Computed values

* NiTiTeO6 (P42nm): r²SCAN+U bulk modulus B 198 GPa